[r2SCAN] non-crystalline InGaZnO₄, O atom (bonded to 1 In and 2 Ga; 2.92 Å from the defect) at an O vacancy holding one H (charge +1; as H on metal; the missing O was bonded to 1 In and 3 Zn; nearest metals Zn at 1.8 Å, Zn at 2.0 Å, In at 2.2 Å, Zn at 2.6 Å and Ga at 3.3 Å) (remark: such values missed their lab check; a learned potential made the glass): ¹⁷O quadrupolar coupling constant C_Q = 4.95 MHz, electric field gradient asymmetry parameter = 0.24